clean GaAs(110) surface, etch step *GaCl + Cl2(g) → *GaCl-Cl + Cl (on 1 As), where Cl is shared with Ga (Cl2 splitting its Cl-Cl bond; once the site has reacted with 1 Cl2), 1.35 nm² slab model by rev-vdW-DF2//r2SCAN+rVV10 (remark: not checked against measurements; a barrierless path may exist; a higher saddle may lie on the way; a lower path may exist; the molecule first splits at other atoms; the saddle covers only a later part of the step) → energy barrier measured from the path's initial state 0.59 eV, transition-state energy relative to the separated reactants -1.93 eV
wurtzite GaN, Al_Ga–Cd_Ga center, charge -1, atom: Al with 4 N at 1.84 to 1.91 Å, part of the defect by r2SCAN ΔSCF (remark: such values missed their lab check, which had only other elements) → Al 2p binding energy minus that of aluminum substituting for gallium in charge state 0 -0.57 eV, initial-state Al 2p binding-energy shift with respect to the Al_Ga defect with charge 0 -0.56 eV, Al 2p XPS shift due to final-state effects (referenced to aluminum substituting for gallium in the 0 charge state) -0.01 eV
tetragonal (P42/nmc) ZrO2 with Al on 12.5% of the cation sites and compensating vacancies on 3.12% of the O sites, clamped to the polar phase's (001) plane at -2% biaxial strain, in its own lowest orientation, one quasi-random Zr28Al4O62 cell by r2SCAN+rVV10 (remark: the tetragonal cell is distorted, and is tetragonal only on average) → mass density ρ 5.833 g/cc, effective phonon frequency of the polar modes 296 cm⁻¹
amorphous Ga-Zn oxide (Ga:Zn = 1:5), Zn atom (bonded to 3 O and 1 H; to 4 O without the defect; 1.72 Å from the defect) at an O vacancy holding one H (charge +1; as H on metal; the missing O was bonded to 1 Ga and 3 Zn; nearest metals Ga at 1.7 Å, Zn at 2.0 Å, Zn at 2.3 Å, Zn at 2.4 Å and Zn at 3.4 Å) by LAK on r2SCAN geometries (remark: such values missed their lab check; a learned potential made the glass) → zinc-67 quadrupolar coupling C_Q -17.5 MHz
reaction MoCp(CO)2(NO)* → MoCp(CO)2* + NO* on Mo(321) precovered with 6.6 CO per nm², lateral cell area: 1.67 nm² by rev-vdW-DF2 (remark: this method missed its lab check on clean surfaces' barriers; the saddle has no imaginary mode on a rigid slab; the layer rearranges into a higher form than its reference, and a lower one may exist; the clean surface's value is doubtful) → transition-state destabilisation relative to the clean surface, both energies referenced to the gas (positive = less stable) 1.60 eV
Co substituting for Al at the Σ7 (321)[-111] symmetric tilt grain boundary in CsCl-type RuAl, 3.0 solute atoms per nm² by r²SCAN → smallest distance between an cobalt atom and any ruthenium atom 2.37 Å, smallest distance between an cobalt atom and any aluminum atom 2.79 Å, net Bader charge of the Co solute atom 0.10 e, expansion normal to the boundary relative to the clean boundary -0.04 Å, Co impurity moment 1.99 μ_B
α-cristobalite SiO2(101) with a surface Si-CH3 density of 4.9 nm⁻², etch step (*O)3Si(CH3) + HF(g) + HF(g) → (*O)2SiF(CH3) + *OH + HF(g) (HF breaking the Si-O back bond, with a second HF as the proton's relay), 1.63 nm² slab model by HSE06-D3(BJ)//r2SCAN+rVV10 with a ωB97M-V cluster correction (remark: r2SCAN+rVV10 missed its lab check on barriers; a better way to the gas may need less; a higher saddle may lie on the way; the saddle covers only a later part of the step) → overall activation barrier including desorption (largest uphill energy difference from any state to a later one) 1.42 eV
Ga vacancy with added 2 H near the interface of Si3N4 on the polar faces of Al0.25Ga0.75N, in Al0.25Ga0.75N, 3.2 Å from the metal-polar Al0.25Ga0.75N(0001)/Si3N4 interface (no. 1) by HISS (remark: one site in one model; the defect moves or rebonds away from this site; includes a wider rearrangement of the stack; not checked against measurements) → passivation energy gain relative to 2 free H atoms (positive = bound), for charge +2 both with and without the added atoms 9.10 eV
a-InGaZnO4 (6.9 OH/nm²), band of the Ga-O stretch of OH bonded to Ga and In (one mode per cell) at the reacting site after the step O-MoO2Cl* + H2O → O-MoO2(OH)* + HCl (earlier: MoO2Cl2 binds at O-H and loses Cl as HCl), A_cell = 1.2 nm² by rev-vdW-DF2 (remark: not checked against measurements; one small patch, and a learned potential made the glass; the product may have lower forms) → IR intensity per cell with the field normal to the surface 0.6 km/mol
diffusion of the interstitial B along the Σ5 (310)[001] symmetric tilt grain boundary in θ-CuAl2 by GGA-PBEsol (remark: not checked against measurements; a path might leave an antisite behind; some host atoms leave their sites in the lowest form) → Em along [1-30] 1.44 eV, lowest activation energy for migration along the boundary minus that in the bulk 0.35 eV, migration barrier in the easiest direction minus the bulk's, plus the segregation energy 0.00 eV
a single Co adatom on two layers of pseudomorphic Ru on Pt(111) by transition-state theory on RPBE with r2SCAN+rVV10's prefactor (remark: not checked against measurements; the added element's arrangement is assumed) → jump rate per path along the easiest diffusion direction at 25 °C 3.7e+07 s⁻¹, jump rate per path along the easiest diffusion direction at 100 °C 3.7e+08 s⁻¹, jump rate per path along the easiest diffusion direction at 250 °C 5.2e+09 s⁻¹, jump rate per path along the easiest diffusion direction at 400 °C 2.2e+10 s⁻¹
tetragonal WSi2 [I4/mmm], freestanding 1.14-nm-thick (110)-oriented thin film, 5 atomic layers thick, top surface covered by an ordered hydrogen overlayer at 5.6 atoms nm⁻², T = 300 K, current ∥ [1-1-1] by PBEsol + non-self-consistent spin-orbit coupling on rescaled r2SCAN geometries (remark: not checked against measurements) → G_ball/W 6.02 G₀/nm, ballistic conductance per unit area 0.411 ×10¹⁵ S/m², ballistic conductance per area normalized to the bulk value 2.51, conductivity ratio σ/σ_bulk assuming equal, constant relaxation times 1.30, ballistic conductance relative to the clean film along the same crystal direction 1.02
amorphous gallium zinc oxide with an atomic Ga:Zn ratio of 2:1, O atom (bonded to 2 Ga and 2 Zn; 3.75 Å from the defect) at interstitial H (charge -1; as a hydroxyl; nearest metals Ga at 2.5 Å, Ga at 2.7 Å, Ga at 3.1 Å, Ga at 3.3 Å and Ga at 3.3 Å) by LAK on r2SCAN geometries (remark: such values missed their lab check; a learned potential made the glass; metals trap two of the electrons; includes a lasting rearrangement of the glass) → ¹⁷O C_Q -3.01 MHz
hydroxylated α-Al2O3(0001) slab carrying 15.3 bridging OH groups per square nanometre, reaction O-H* + (O)2Si(OEt)2* → (O)3Si(OEt)* + EtOH (later ligand exchange; following O-H* + Si(OEt)4 → O-Si(OEt)3* + EtOH and then O-H* + O-Si(OEt)3* → (O)2Si(OEt)2* + EtOH; the grafted Si is bonded to two O of the surface), lateral cell size 1.37 nm² by RPBE//r2SCAN+rVV10 (remark: r2SCAN+rVV10 missed its lab check on barriers) → Ea 1.15 eV, reverse barrier from the adsorbed products 0.94 eV
gaseous AlMe(NMe2)2, name: bis(dimethylamido)(methyl)aluminium by CCSD(T)//ωB97X-D3(BJ) → vertical IP 7.92 eV
the aqueous reaction HF + SiF3(AsH2) → SiF4 + AsH3, undissociated molecules at 1 mol/L in pure water, no explicit solvent by r2SCAN-D4/SMD//B3LYP-D4 (remark: checked against only a few measurements; the continuum hydrates HF too weakly) → reaction free energy at 25 °C -97.6 kJ/mol
bare Cu2O(111), reaction AlMe3 → AlMe2* + Me* (dissociative adsorption), lateral cell size 1.24 nm² by r2SCAN+rVV10 (remark: the reference surface relaxed to a lower form) → E_HOMO (slab, vs. vacuum, before reaction) -5.06 eV, energy of the slab's lowest unoccupied state relative to the vacuum level before reaction -4.20 eV, Δμ (outward, per cell), adsorbed products minus pre-step surface 0.02 e Å
amorphous indium zinc oxide with an atomic In:Zn ratio of 1:1, In atom (bonded to 5 O; to 6 O without the defect; 2.83 Å from the defect) at an O vacancy with one H 2.0 Å away (charge -1; as H on metal; the missing O was bonded to 3 In and 1 Zn; the metals nearest to the vacant site are Zn at 1.5 Å, In at 2.0 Å, In at 2.3 Å, In at 2.8 Å and In at 3.0 Å) by r²SCAN (remark: not checked against measurements; a learned potential made the glass; it may ionize in a larger cell; metals trap two of the electrons, and in HSE06 such forms are almost never as stable as charge +1; without the cell's charged background, about 0.2 eV higher per unit of positive charge; with the core hole its sign may differ) → initial-state In 1s core-level shift (CLS) from the mean In binding energy in the defect-free film 0.09 eV, initial-state In 1s core-level binding energy shift relative to the same atom in the defect-free structure -0.04 eV
amorphous indium gallium oxide with an atomic In:Ga ratio of 2:1, O atom (bonded to 2 In and 1 Ga; 3.76 Å from the defect) at interstitial H (charge -1; as H on metal; nearest metals In at 1.9 Å, In at 1.9 Å, Ga at 2.3 Å, In at 3.2 Å and Ga at 3.3 Å) by r²SCAN (remark: such values missed their lab check; a learned potential made the glass; usually not the lowest form at this charge) → ¹⁷O C_Q 4.26 MHz, η (EFG) 0.34
AlCl on Rh(100) by optB88-vdW//rev-vdW-DF2 (remark: the same calculation in rev-vdW-DF2 missed its lab check) → adsorption energy ΔE_ads (exothermic negative) -3.72 eV, ΔEf (vs. Al(s), HCl(g), H2(g)) -3.52 eV
clean TiN(100), N atom (in C4H10N; bonded to 2 C, and to Ti of the surface) of the adsorbed product of the step Ta(NtBu)(NEt2)3 → Ta(NtBu)(NEt2)2* + NEt2*, adsorbed at an areal density of 0.86/nm² by PBEsol ΔSCF on r2SCAN+rVV10 geometries (remark: not checked against measurements; the product may have lower forms; the hole is probably overscreened in this small cell) → core-level N 1s binding-energy shift (relative to N bonded to 2 C and Ta in gaseous Ta(NtBu)(NEt2)3, after adding the adsorbate-free surface's work function) -2.15 eV
amorphous indium zinc oxide with an atomic In:Zn ratio of 1:2, Zn atom (bonded to 4 O at 1.93 to 2.01 Å), pristine, quenched model 4 by r²SCAN (remark: such values missed their lab check; a learned potential made the glass) → zinc-67 quadrupolar coupling C_Q -18.0 MHz, η (EFG) 0.72
amorphous gallium zinc oxide with an atomic Ga:Zn ratio of 1:2, O atom (bonded to 4 Zn at 1.94 to 2.08 Å), pristine, quenched model 3 by HSE06 on r2SCAN geometries (remark: such values missed their lab check; a learned potential made the glass) → ¹⁷O C_Q 2.61 MHz
a-SiCN:H (21 at.% H, Si46N32C26H28), reaction Si-N + H2 → Si-H + H-N of one molecule with one Si-N bond, for a single 1.94 Å bond selected for its low transition-state energy, attacked Si coordinated by 2 N and 2 C, leaving N by 3 Si at 103° and 144° to that bond by r2SCAN+rVV10 (remark: the glass is a bond-switching model; this glass's gap and easiest reactions may be those of defects) → ZPE(pre-reaction complex) − ZPE(free molecule) − ZPE(empty glass) 0.11 eV, ZPE correction to the barrier measured from the separated reactants (free gas and empty glass) 0.15 eV, zero-point energy correction to the reaction energy (relative to the free gas and the empty glass) 0.33 eV
C on Ga's site with added H near the interface of Si3N4 on the polar faces of GaN, 0.5 Å into the GaN from its (0001) gallium-face interface with Si3N4 (interface 1) by HSE (remark: one site in one model; not checked against measurements) → hydrogen binding energy relative to the interstitial 4.9 Å inside GaN, with the Fermi level at the valence band maximum of GaN (positive if bound) 1.31 eV, H binding energy, interstitial reference 4.9 Å into the GaN (positive = bound), EF at the GaN midgap 1.31 eV
hexagonal La2O3 [P-3m1], Mn_La defect, charge -1, spin 5/2, about C3v symmetry, nucleus: O with 1 Mn at 2.15 Å and 3 La at 2.33 Å, 2.15 Å from the atom with the most spin by DD-PBE0 on HSE06 geometries → ¹⁷O Fermi contact term -7.42 MHz, ¹⁷O dipolar hyperfine coupling T (A∥ = a_iso + 2T) -1.17 MHz, electric quadrupole interaction constant eQV_zz/h of O-17 -1.75 MHz, net unpaired spin inside the atomic Voronoi polyhedron 0.074 electrons
HfO2 [Pca21], W on Hf's site, charge +1, spin 1/2, about C1 symmetry, nucleus: O with 1 W at 2.01 Å and 3 Hf at 2.15 to 2.36 Å, 2.01 Å from the atom with the most spin by r2SCAN on HSE06 geometries (remark: the electron may be partly the host's own) → electric quadrupole interaction constant eQV_zz/h of O-17 -2.79 MHz, net unpaired spin inside the atomic Voronoi polyhedron 0.025 electrons
amorphous Al2O3 on amorphous InGaZn4O7, added Sn atom (bonded to 4 O at 2.09 to 2.44 Å; 6.7 Å into the amorphous InGaZn4O7 from the interface) at Sn on Zn's site with added H (charge +1; 6.2 Å into the amorphous InGaZn4O7 from the interface) in a stack by HSE (remark: one small model of the interface; includes a wider rearrangement of the stack) → Sn IAO charge (ground state) 0.84 e
HCOOH on the hydroxylated (111) surface of cubic bixbyite In2O3, 3.4 bridging OH nm⁻², 0.56 intact molecules per nm² by RPBE-D3//r2SCAN+rVV10 (remark: not checked against measurements; at best metastable, as a reacted form is lower in r2SCAN+rVV10) → adsorbate binding energy Eb (more negative = stronger binding) -0.39 eV
reaction [Ta(C2H3O2)(OH)5]⁻ + C2H4O2 ⇌ [TaO(C2H3O2)2(OH)2(H2O)]⁻ + H2O in aqueous solution, ligand, in any protonation state: acetate by ωB97M-V/C-PCM//B3LYP-D4 with no outer waters (remark: not checked against measurements, and ωB97M-V/SMD's mean absolute error on binding constants is 9.3 log units) → logarithmic equilibrium constant log K at 25 °C 1.3
β-Si3N4(0001) functionalized with 6.0 F/nm² and 6.0 NH/nm², one impact of a neutral 50 eV Ar atom, normal incidence, aimed 0.1 Å from the highest Si atom, on a line passing 0.93 Å from an F 1.1 Å above the top and 0.10 Å from an Si 0.1 Å below the top, slab at 0 K, depths below the host's highest atom, negative above it by r2SCAN molecular dynamics (remark: one trajectory, not a mean) → shortest projectile–atom distance in the 26.1 fs snapshot 1.55 Å, shortest projectile–atom distance in the 39.7 fs snapshot 2.04 Å, shortest projectile–atom distance in the 58.6 fs snapshot 2.26 Å, shortest projectile–atom distance in the 76.5 fs snapshot 2.84 Å, shortest projectile–atom distance in the 93.5 fs snapshot 3.04 Å, shortest projectile–atom distance in the 110.2 fs snapshot 3.33 Å
the reaction Al(N(CH3)2)3Cl* → Al(N(CH3)2)2Cl* + N(CH3)2* on Al-terminated Ni2Al3(10-11) by rev-vdW-DF2 (remark: this method puts whole depositions too far uphill) → ΔE_rxn (species adsorbed separately) -0.97 eV